First-principles data

Ca1 Sn3 (101̄7) [R3̄m] by PET-MAD => adsorption energy of whole NH3 by a learned potential, which relaxed the structures -0.91 eV
Ca5As3 [P63/mcm], (10-12) surface by PET-MAD => adsorption energy of whole NH3 by a learned potential, which relaxed the structures -0.96 eV
As3 Ca2 Sr3 (0001) [P6₃/mcm] by PET-MAD => adsorption energy of whole NH3 by a learned potential, which relaxed the structures -0.94 eV
Ba4 O1 Zn1 (110) [Cmcm] by PET-MAD => adsorption energy of whole NH3 by a learned potential, which relaxed the structures -0.71 eV